Compound & Space group & Case & Method & Remark & Result \\
\hline
monoclinic Ga2O3 & - & K_{Ga}, Ga site (6 × O, 1.94–2.07 Å), q = -2 & r2SCAN & - & Bader charge of O (one atom 2.3 Å from the defect's centre) -1.31 e; Bader charge of O (mean over 3 atoms 2.4 Å from the defect's centre) -1.30 e; Bader charge of O (mean over 2 atoms 2.5 Å from the defect's centre) -1.30 e; Bader charge of O (one atom 3.0 Å from the defect's centre) -1.30 e; Bader charge of Ga (mean over 2 atoms 3.1 Å from the defect's centre, the lower in value of 2 sorts there) 1.88 e; Bader charge of Ga (mean over 2 atoms 3.1 Å from the defect's centre, the higher in value of 2 sorts there) 1.99 e \\
amorphous HfO2 surface with F at an areal density of 6.7 atoms/nm² & - & O atom (bonded to C) of intact adsorbed CO2, adsorption density 0.84 nm⁻² & r²SCAN on r²SCAN+rVV10 geometries & one small patch, and a learned potential made the glass; the surface is metastable, as it has a lower form; a bond of the surface opens; less sure, as electrons probably drifted into a level that the hole pulls down & Bader charge of O (with the core hole, counting its charge) -0.57 e; adsorbate's gain of Bader electrons with the core hole (which overstates the charge transfer) 0.15 \\
monoclinic ZrO2 & P21/c & C on O's site next to Ca on Zr's site, charge -2, on the O site with 3 Zr at 2.05 to 2.16 Å, atom: O with 2 Zr at 1.98 to 2.11 Å and 1 Ca at 2.22 Å, 2.2 Å from the defect & r2SCAN & - & Bader charge of O (ground state) -1.31 e; change in the Bader charge of O (from the perfect crystal) -0.01 e \\
bare hexagonal La2O3(0001) & - & O atom (bonded to H and C, and to La of the surface; donating an H bond to O) of intact adsorbed iPrOH, coverage 0.83 per nm² & r²SCAN on r²SCAN+rVV10 geometries & a little less sure, as it converged slowly & Bader charge of O (with the core hole, counting its charge) -0.75 e; adsorbate's gain of Bader electrons with the core hole (which overstates the charge transfer) 0.17 \\
α-cristobalite-phase SiO2(101) with 4.9 surface Si-H species per nm² & - & O atom (in HO2; bonded to O, and to Si of the surface) of reacted O2 (turned into HO2 (with H from the slab, on Si)), adsorption density 0.61 nm⁻² & r²SCAN on r²SCAN+rVV10 geometries & other products may be lower; less sure, as electrons probably drifted into a level that the hole pulls down & Bader charge of O (with the core hole, counting its charge) -0.41 e; adsorbate's gain of Bader electrons with the core hole (which overstates the charge transfer) 0.27 \\
ZrHfO4 & Pc & nearest-neighbor C_{O}–Y_{Zr} pair, ferroelectric orthorhombic phase with alternating (001) planes of Hf and Zr, q = +1, at the O site neighboring 2 Zr at 2.04–2.16 Å and 1 Hf at 2.13 Å & r2SCAN & - & Bader charge of O (one atom 3.8 Å from the defect's centre) -1.34 e; Bader charge of O (one atom 4.4 Å from the defect's centre) -1.34 e; Bader charge of O (one atom 4.9 Å from the defect's centre) -1.32 e \\
hydroxylated (0001) surface of α-Al2O3 with a bridging OH density of 15.3 nm⁻² & - & surface O atom (bonded to H and 2 Al, and to Al of the adsorbate; donating 2 H bonds to O; 0.1 Å above the adsorbate-free surface's top heavy atom) beside the adsorbed product of the step O-H* + AlH3(NEtMe2) → O-AlH2(NEtMe2)* + H2, adsorption density 0.73 nm⁻² & r²SCAN on r²SCAN+rVV10 geometries & the product may have lower forms & Bader charge of O (ground state) -1.55 e; Bader charge of O (with the core hole, counting its charge) -0.98 e \\